First-principles data

Q: What does DFT (r2SCAN) give for Ga2 O1 Y4 in No. 139?
A: The cell parameter a is 4.533 Å, the cell parameter along the c axis is 15.72 Å, the crystallographic density Dx is 5.255 g/cc, the average nearest-neighbour interatomic distance is 2.608 Å and the minimum nearest-neighbour distance is 2.266 Å.